Na₂TiTeO₆ (Fm3̄m) | HSE06 | theoretical min. direct gap 3.56 eV
PbSnF4 (P2/c) | HSE06 | theoretical min. direct gap 4.47 eV | theoretical band gap with SOC 4.17 eV [observed: PbSnF4 (fluorite, Fm-3m): band gap = 3.5 eV (quenched to room temperature)]